According to r2SCAN (VASP, relaxed), a-Ti<sub>0.50</sub>Si<sub>0.50</sub>/Si interface model 1 with B_Si in plane 5 (site 1, 4 Si in the first shell) has an E<sub>seg</sub> (bulk → site) of -0.539 eV, a change in n-type Schottky barrier height of 0.849 eV and a ΔV (doped − undoped) of -12.1 Å3. At the r2SCAN (VASP, relaxed) level, Sb for Si in plane 2 (site 2, with 4 Si as neighbours) at a contact of amorphous Ti0.50Si0.50 on Si, sample 10 shows an E<sub>seg</sub> (bulk → site) of -0.624 eV, a change in n-type Schottky barrier height of -0.250 eV and a ΔV (doped − undoped) of 7.43 Å3. At the HSE06+SOC level, a-Ti<sub>0.50</sub>(Si,Ge)0.50/Si<sub>0.5</sub>Ge<sub>0.5</sub> contact sample #9 with Si-site Al (plane 1, site #2, neighbors 1 × Ti, 2 × Ge, 2 × Si) shows an E<sub>seg</sub> (bulk → site) of -1.04 eV and a change in n-type Schottky barrier height of 0.202 eV. According to r2SCAN (VASP, relaxed, spin orbit: False), In for Si in plane 3 (site 1, with 4 Si as neighbours) at a contact of amorphous Mo0.33Si0.67 on Si, sample 3 has an E<sub>seg</sub> (bulk → site) of -0.23 eV, a change in n-type Schottky barrier height of -0.058 eV and a ΔV (doped − undoped) of 2.73 Å3. At the r2SCAN (VASP, relaxed, force limit: 0.01) level, a-Ti<sub>0.50</sub>Si<sub>0.50</sub>/Si interface model 3 with Ga_Si in plane 4 (site 1, 4 Si in the first shell) shows an E<sub>seg</sub> (bulk → site) of -0.869 eV, a change in n-type Schottky barrier height of 0.610 eV and a ΔV (doped − undoped) of 0.470 Å3. According to r2SCAN (VASP, relaxed, force limit: 0.015, k points: 4, spin orbit: False), Sb for Si in plane 4 (site 1, with 1 Ge and 3 Si as neighbours) at a contact of amorphous Ti0.50(Si,Ge)0.50 on Si0.5Ge0.5, sample 21 has an E<sub>seg</sub> (bulk → site) of -0.434 eV, a change in n-type Schottky barrier height of -0.704 eV and a ΔV (doped − undoped) of 9.62 Å3. At the PET-MAD (a learned potential, unrelaxed) level, a-Ni<sub>0.50</sub>Si<sub>0.50</sub>/Si interface model 4 with As_Si in plane 2 (site 4, 4 Si in the first shell) shows an E<sub>seg</sub> (bulk → site) of -0.293 eV. According to r2SCAN (VASP, relaxed), a-Ti<sub>0.50</sub>Si<sub>0.50</sub>/Si interface model 10 with In_Si in plane 2 (site 1, 4 Si in the first shell) has an E<sub>seg</sub> (bulk → site) of -0.649 eV, a change in n-type Schottky barrier height of 0.243 eV and a ΔV (doped − undoped) of 6.57 Å3. According to PET-MAD (a learned potential, unrelaxed), substitutional Sn on Si site 9 (8 Ti neighbors) in the amorphous Ti<sub>0.62</sub>Si<sub>0.38</sub> contact film on Si (sample 2) has an E<sub>seg</sub> (bulk → site) of -0.0353 eV. At the PET-MAD (a learned potential, unrelaxed) level, Ga_Si at film site 2 (coordinated by 4 Ti and 2 Si) of the a-Ti<sub>0.33</sub>(Si,Ge)0.67/Si<sub>0.5</sub>Ge<sub>0.5</sub> contact (sample 4) shows an E<sub>seg</sub> (bulk → site) of 0.103 eV. At the HSE06+SOC level, P in a void of the film (site 2, with 2 Ti, 3 Ge and 2 Si as neighbours) at a contact of amorphous Ti0.50(Si,Ge)0.50 on Si0.5Ge0.5, sample 21 shows an E<sub>seg</sub> (bulk → site) of -1.54 eV and a change in n-type Schottky barrier height of 0.0977 eV. According to PET-MAD (a learned potential, unrelaxed), a substitutional sulfur impurity at the Si<sub>0.5</sub>Ge<sub>0.5</sub>/amorphous Ti<sub>0.62</sub>(Si,Ge)0.38 junction (sample 1, atomic plane 1, germanium site 2, adjacent to 1 titanium, 2 germanium and 2 silicon atoms) has an E<sub>seg</sub> (bulk → site) of -1.41 eV.